Simulation summary

| Formula | Case | Method | Remark | Reaction energy at infinite separation of the adsorbed species [eV] |
|---|---|---|---|---|
| the reaction H2* → 2 H* on Mo(110) precovered with 4.5 N(CH3)2 per nm² | 1.12 nm² cell | rev-vdW-DF2 | not checked against measurements; it may split as it lands | -1.36 |